Computed values

Y3Mn3S8 (space group R-3m), neutral V_Mn defect (4-fold site), supercell size: 28 atoms; PBEsol (remark: not the ground state); density of states N(E) averaged over approximately EF ± 0.4 eV 0.201 states/eV per atom; spin polarisation in the vicinity of the Fermi level 89.28 %; cell spin magnetic moment 21 Bohr magnetons; largest on-site spin moment 4.045 Bohr magnetons
Zr7As4 (space group P-1), Pb_As defect (site 4 of 4), on 1 of 16 sublattice sites; MACE-MPA-0 (machine-learned potential); ΔE_sub 2.64 eV
ScCoP (space group Pnma), neutral V_Co defect, 24 atoms per supercell, pure elements as reference; LDA (remark: doubtful: it includes the strain energy of another functional's geometry); defect formation energy 1.50 eV
MnSeF (space group P3m1), 2D sheet, 1-layer; HSE06; density of states N(E) averaged over approximately EF ± 0.2 eV 0.231 states/eV per atom; spin polarisation in the vicinity of the Fermi level 99.65 %; largest on-site spin moment 4.178 Bohr magnetons